First-principles data

Q: What does MVS give for a neutral Se-on-S antisite defect (Se_S) in hexagonal Hf4SeS (space group No. 187) (simulation box of 24 atoms)?
A: The density of states N(E) averaged over approximately E_F ± 0.4 eV is 0.402 states/eV per atom.

Q: What does DFT (r2SCAN) give for the neutral Pt vacancy (V_Pt) in monoclinic Ni2PdPt (space group No. 8) (simulation box of 36 atoms)?
A: The density of states N(E) averaged over approximately E_F ± 0.4 eV is 0.942 states/eV per atom, the spin polarization around the Fermi energy is -61.91 %, the total spin magnetic moment of the cell is 21.17 μB and the maximum spin magnetic moment on a single atom is 1.036 μB.

Q: What does rVV10 give for N substituting for S (N_S) (site 1 of 3) in monoclinic MoTa4S3Se7 (space group No. 8) (site fraction 1/9) (remark: doubtful: the cell isn't fully relaxed)?
A: The density of states N(E) averaged over approximately E_F ± 0.4 eV is 0.567 states/eV per atom.

Q: What does DFT (r2SCAN) give for a neutral V-on-Zr antisite in Zr2VCo3 (space group R-3m) (24-atom cell)?
A: The density of states N(E) averaged over approximately E_F ± 0.4 eV is 0.897 states/eV per atom, the spin polarization around the Fermi energy is 4.05 %, the total spin magnetic moment of the cell is 2.812 μB and the maximum spin magnetic moment on a single atom is 1.900 μB.

Q: What does DFT (PBEsol) give for a neutral H interstitial in TiNbMo6 (space group Amm2) (32-atom cell)?
A: The density of states N(E) averaged over approximately E_F ± 0.4 eV is 0.582 states/eV per atom.

Task: estimate the r2SCAN+rVV10 result for Mo substituting for Ta (Mo_Ta) in tetragonal AlNb2Ta (space group No. 123) (site fraction 1/8).
Answer: density of states N(E) averaged over approximately E_F ± 0.4 eV 0.651 states/eV per atom

Q: What does hybrid DFT (HSE06) give for Fe substituting for Co (site 2 of 3) in Sr2RuCo3Ge4 (space group C222) (1 in 9)?
A: The density of states N(E) averaged over approximately E_F ± 0.4 eV is 0.290 states/eV per atom.

Q: What does DFT (PBEsol) give for Cu substituting for Ni (Cu_Ni) in inverse spinel nickel ferrite (space group No. 74) (site fraction 1/4) (remark: doubtful)?
A: The density of states N(E) averaged over approximately E_F ± 0.4 eV is 0.609 states/eV per atom, the spin polarization around the Fermi energy is -63.34 %, the total spin magnetic moment of the cell is 17.08 μB and the maximum spin magnetic moment on a single atom is 3.240 μB.

Task: estimate the hybrid DFT (HSE06) result for the neutral W vacancy (V_W) in monoclinic TiWSiGe3 (space group No. 5) (simulation box of 36 atoms).
Answer: density of states N(E) averaged over approximately E_F ± 0.4 eV 0.291 states/eV per atom

Q: What does hybrid DFT (HSE06) give for rhombohedral Ru3BiO6 (space group No. 146)?
A: The density of states N(E) averaged over approximately E_F ± 0.4 eV is 0.433 states/eV per atom.

Q: What does GAM give for a neutral Sr-on-Sn antisite defect (Sr_Sn) (5-fold site) in tetragonal Sn3AgAu4Sr2 (space group No. 115) (simulation box of 30 atoms)?
A: The density of states N(E) averaged over approximately E_F ± 0.4 eV is 0.394 states/eV per atom.

Q: What does DFT (LDA) give for rhombohedral CuBaF6 (space group No. 166) (remark: doubtful: the run may have ended in a false, metastable or unconverged electronic or spin state)?
A: The density of states N(E) averaged over approximately E_F ± 0.4 eV is 0.616 states/eV per atom and the maximum spin magnetic moment on a single atom is 0.000 μB.